Calculated properties

## Ti3MnO6 (space group P1, triclinic)
r2SCAN+U results
mean atomic volume: 10.8 Å³/atom